Calculated properties

Crystal & System & Functional & Remark & out-of-plane electric field in the film (negative when opposite to the polarization) [MV/cm] \\
\hline
Al(111)/w-Al₀.₈₆Sc₀.₁₄N(0001)/Al(111) capacitor in short circuit & 8 cation planes thick, ordered alloy with zigzag chains of the rarer cation, fcc Al strained to fit the film, abrupt single-domain model & PBEsol on r²SCAN+rVV10 geometries & not checked against measurements; an electrode reconstructed & 1.3 \\